Simulation summary

With rev-vdW-DF2, we obtain for loss of N(CH3)2 from Ti(N(CH3)2)2Cl2* to give Ti(N(CH3)2)Cl2* + N(CH3)2* on Si/Ti-terminated Ti5Si3(0001) (remark: this method puts whole depositions too far uphill; the program warned about an electronic state) a reaction energy at infinite separation of the adsorbed species of -1.01 eV.

With HSE06, we obtain for an Al-vacancy defect near the interface of pseudomorphically strained Al0.5Ga0.5N on GaN(0001) (interface 1 (Ga-polar (0001) GaN vs Al0.5Ga0.5N), 1.6 Å into Al0.5Ga0.5N, 4 N nearest neighbours) (remark: one site in one model; this method missed its lab check) an isotropic N-14 hyperfine coupling constant of the atom with the largest spin density, charge state -2 of 38.0 MHz.

Calculations on P (Cmce) (black-phosphorus-type structure, axes a < c < b, in tension along [010], other stresses relaxed) with r²SCAN+rVV10 yield an elastic modulus E in the small-strain limit of 46 GPa.

With LC-ωPBE-D3(BJ)/SMD//B3LYP-D4, we obtain for the aqueous oxidation of the Si-H bond of Si(SiH3)3-H (a cluster model of silicon) by H2O2 (no further explicit waters, etchant at 1 mol/L, one-step oxidation) (remark: this method missed its lab check; a closed shell was kept, though an open one is lower; B3LYP-D4 and ωB97M-V disagree, so the saddle may be misplaced) a ΔG‡(25 °C, largest rise from reactants or any earlier minimum) of 210.6 kJ/mol and a log10 of the pseudo-first-order Eyring rate constant per bond in s⁻¹ at 25 °C and 1 mol/L etchant of -24.1.

Calculations on Ca on Sn's site in rutile SnO2 (P42/mnm) (in its lowest form at each charge) with DD-r²SCAN (remark: not checked against measurements) yield an E(-/0) - E_VBM of 1.55 eV, a pressure coefficient of ε(0/-1) − E_V of -2 meV/GPa and a pressure coefficient of E_C − ε(0/-1) of 56 meV/GPa.

With r²SCAN+rVV10, we obtain for the band of the N-C stretch of CH3 bonded to N (mixed with the C-C stretch of CH3 bonded to C; the lower in wavenumber of 2 such; 3 modes per cell) at the reacting site after the step Hf(NEtMe)4 → Hf(NEtMe)3* + NEtMe* on clean (100) face of silicon with p(2×2)-ordered buckled dimers (1.2 nm² supercell) (remark: the product may have lower forms) a lowest harmonic frequency in the band of 976 1/cm, an upper end of the band's harmonic frequency range of 1019 1/cm, a harmonic vibrational frequency for an electric field normal to the surface of 1006 1/cm and a harmonic frequency ω as probed by a surface-parallel IR field of 996 1/cm.

Calculations on Ge substituting for Al at the (211) twin boundary in θ-CuAl2 (substituting for Al 1.5 Å from the boundary plane, one solute atom per 0.74 nm²) with r²SCAN (remark: not checked against measurements) yield an energy change on moving the solute from a substitutional site in bulk CuAl2 to the segregation site of 0.01 eV.

With RPBE on r²SCAN+rVV10 geometries, we obtain for a wurtzite GaN (0001) film sandwiched between short-circuited LaO-terminated LaNiO3(001) electrodes (8 cation planes, cubic perovskite LaNiO3 electrodes strained to the film, single domain) (remark: not checked against measurements; an electrode reconstructed; an interface reacted) an out-of-plane E-field in the film (negative if depolarizing) of -4.9 MV/cm.

With PBEsol on HSE06 geometries, we obtain for an Al_Si-H_i pair in zircon (ZrSiO4) (charge -1, spin 1/2, about C1 symmetry, nucleus: O with 1 Si at 1.61 Å and 2 Zr at 2.17 to 2.19 Å, 2.17 Å from the atom with the most spin) (remark: this charge is never the stable one; the sign means little, as η is near 1) a ¹⁷O NQCC of -2.47 MHz.

With HSE06 on r²SCAN geometries, we obtain for an In atom (neighbours O at 2.08, 2.08 and 2.20 Å; nearest metal Zn at 3.04 Å; 4.01 Å from the defect) with the most spin in its sphere at an O vacancy holding one H (charge 0; as H on metal; the missing O was bonded to 2 Ga and 1 Zn; nearest metals Zn at 1.8 Å, Ga at 2.0 Å, Ga at 2.8 Å, Ga at 3.7 Å and Ga at 4.0 Å) in reduced-density amorphous InGaZnO4 (ρ = 5.24 g cm⁻³) (remark: a learned potential made the glass; this form is never the stable one in HSE06) a N_s↑ − N_s↓ in the atom's PAW sphere of 0.238 electrons, a p spin population ρ_p inside the atom's PAW sphere of 0.087 electrons and a local d spin magnetization in the PAW sphere of 0.002 electrons.

With ωB97M-V/SMD//B3LYP-D4 with 12 explicit outer waters, we obtain for the monoanion [Ni(C10H13N2O8)]⁻ in water solution (octahedral, triplet, ligand bound by 2 amine N and 4 carboxyl O, protonated at carboxyl O; ligand, in any protonation state: ethylenediaminetetraacetate) a total intrinsic atomic orbital (IAO) charge on the outer waters of -0.46 e.

Calculations on WF6 adsorbed on InP(100)-(2×2), ending in P dimers with one H each (coverage 0.72 per nm², intact) with r²SCAN+rVV10 yield a net Bader charge of the adsorbate of -0.51 e and a vacuum energy level shift on adsorption of 0.69 eV.

With LAK on r²SCAN geometries, we obtain for an In atom (bonded to 4 O at 2.00 to 2.09 Å) in amorphous phase of In-Ga-Zn-O with 1:4:1 cation stoichiometry (non-defective cell, melt-quench realization 6) (remark: such values missed their lab check, which had only other elements; a learned potential made the glass) a quadrupole coupling constant C_Q of ¹¹⁵In of 184 MHz.

With RPBE on r²SCAN+rVV10 geometries, we obtain for a metal-ferroelectric-metal stack of (001)-oriented P4mm PbTiO3 and Ir(001) electrodes at zero bias (16 cation-plane slab terminated by TiO2 at the bottom and PbO at the top, Ir electrodes (fcc) strained in-plane to the film, abrupt interfaces, single domain, P up (away from the bottom interface)) (remark: the same calculation in HSE06 missed its lab check) an electron barrier Φ_e at the interface with negative bound polarization charge of 0.58 eV, an electron injection barrier at the electrode to which the polarization points of 0.82 eV, a hole injection barrier at the electrode from which the polarization points away of 1.22 eV and a p-type Schottky barrier with polarisation pointing towards the interface of 0.98 eV.

With PBEsol on HSE06 geometries, we obtain for a Lu_Hf-Ta_Hf pair in monoclinic HfO2 (P21/c, No. 14) (charge +1, spin 1/2, about C1 symmetry, nucleus: Lu with 7 O at 2.15 to 2.33 Å, part of the defect, 2.33 Å from the atom with the most spin) a spin density integrated over the atom's Voronoi cell of 0.006 electrons.

With binary-encounter-Bethe (BEB) theory on G0W0 levels//ωB97X-D3(BJ), we obtain for gaseous Ga(dmae) (name: (2-dimethylaminoethoxo)gallium) (remark: not checked against measurements) a Maxwellian electron-impact ionization rate coefficient at T_e = 2 eV of 7.8e-16 m³/s, a Maxwellian electron-impact ionization rate coefficient at T_e = 3 eV of 4.9e-15 m³/s, a Maxwellian electron-impact ionization rate coefficient at T_e = 5 eV of 2.8e-14 m³/s and a Maxwellian electron-impact ionization rate coefficient at T_e = 10 eV of 1.3e-13 m³/s.

Calculations on an O atom (bonded to 4 In; to 3 In without the defect; 3.60 Å from the defect) at interstitial H (charge +1; as a hydroxyl; nearest metals In at 2.6 Å, In at 2.6 Å, In at 2.7 Å, In at 2.7 Å and In at 2.8 Å) in amorphous In-Ga-Zn oxide (In:Ga:Zn = 5:1:3) with r²SCAN (remark: not checked against measurements; a learned potential made the glass; without the cell's charged background, about 0.2 eV higher per unit of positive charge; with the core hole its sign may differ) yield an O 1s BE shift (initial state only) vs. mean O BE of the defect-free film of 0.02 eV and an initial-state O 1s core-level binding energy shift relative to the same atom in the defect-free structure of 0.60 eV.

Calculations on a free-standing (011) film of 8 cation layers cut from monoclinic (P21/c) Hf0.5Zr0.5O2 (Hf and Zr in alternate planes, with 1 HF taken up on each face per 38 Å² cell) with r²SCAN+rVV10 (remark: not checked against measurements; sensitive to the arrangement of H) yield a percent change in the distance between cation planes 1 and 2 with respect to the bulk (counting from the side with the higher vacuum level) of -8.0 %, a percent change in the distance between cation planes 2 and 3 with respect to the bulk (counting from the side with the higher vacuum level) of 2.9 %, a percent change in the distance between cation planes 3 and 4 with respect to the bulk (counting from the side with the higher vacuum level) of -1.3 %, a percent change in the distance between cation planes 4 and 5 with respect to the bulk (counting from the side with the higher vacuum level) of 1.0 %, a percent change in the distance between cation planes 5 and 6 with respect to the bulk (counting from the side with the higher vacuum level) of -1.2 % and a percent change in the distance between cation planes 6 and 7 with respect to the bulk (counting from the side with the higher vacuum level) of 2.8 %.

With HSE06, we obtain for C on Al's site next to Si on Al's site in α-Al2O3 (R-3c) (in its lowest form at each charge) (remark: the supercell may bias an open shell's anisotropy; a charge isn't stable at this strain; not checked against measurements) an E_form(ε_biax = +2%) − E_form(ε_biax = 0), (001) plane, q = +1, E_F = E_V of 651 meV.

With DD-r²SCAN + one-dimensional multiphonon theory with HSE06 coupling, we obtain for Ag on Zn's site next to a vacancy of Zn in wurtzite ZnO (P63mc) (net spin 2 μB at charge +1 and 1 μB at charge 0) (remark: the spin is unsure; the carrier changes its orbital on the way; from an extrapolated curve; near or past the s-wave limit, so it only shows fast capture; such values missed their lab check badly, and real capture can be far faster) a direct multiphonon hole capture cross-section at 300 K, charge state 0 of 3.7e-14 cm².

Calculations on an O atom (neighbours Zn at 1.93 Å (which has 4 O), Zn at 2.02 Å (4 O), Zn at 2.06 Å (4 O), In at 2.14 Å (5 O)) in In-Zn-O in the amorphous phase (In:Zn at. ratio 2:1) (undefected host, quenched structure no. 8, broadening width 1 eV, energies corrected to reproduce the experimental peak in ZnO) with r²SCAN with half a core hole (remark: such values missed their lab check; a learned potential made the glass) yield an O K-edge absorption threshold (taken at a cross-section of 0.25 Mb) of 532.07 eV, an O K-edge XAS centroid (528–548 eV) of 538.60 eV, an energy of the 1st of 3 peaks in the oxygen K-edge X-ray absorption spectrum of 535.2 eV, an E_peak (O K-edge XAS, 2nd of 3 peaks) of 537.0 eV and an energy of the 3rd of 3 peaks in the O K-edge XAS spectrum of 545.1 eV.

With ωB97X-D3(BJ), we obtain for the gas-phase protolysis MoH2(EtCp)2 + HI → MoH2(EtCp)I + EtCpH (EtCpH: 1-ethylcyclopentadiene) a d(Mo–I) of the new bond in the first product of 2.58 Å, a Mayer bond order between the newly bonded Mo and I atoms in the first product of 1.05, a q_Mo (Hirshfeld, product 1) of 0.35 e, a length of the newly formed H–C bond in the second product of 1.11 Å and a Mayer bond index for the H-C bond formed in the second product of 0.92.

With optB86b-vdW on r²SCAN geometries, we obtain for gold diffusion via vacancies in orthorhombic ZrSi2 (Cmcm, No. 63) (on Zr's site, paired with a Zr vacancy, axes c < a < b) (remark: not checked against measurements; activation energies built on it missed their lab check) a migration energy along [100] of 3.53 eV and a highest saddle-point energy for solute jumps, relative to the most stable solute–vacancy pair of 3.53 eV.

Calculations on the band of the Si-O stretch of O bonded to Hf and Si (mixed with the Hf-O stretch of O bonded to Hf and Si; one mode per cell) at the reacting site after the step Hf-O-H* + ZnEt2 → Hf-O-ZnEt* + C2H6 (earlier: HfCl4 binds at O-H and loses Cl as HCl, then H2O replaces the grafted group's Cl with OH, releasing HCl (three times)) on hydroxylated α-cristobalite SiO2(101) (single silanols, 4.9 OH/nm²) (1.6 nm² supercell) with rev-vdW-DF2 (remark: not checked against measurements; the product may have lower forms) yield an IR band intensity per simulation cell (electric field along the surface normal) of 220 km/mol.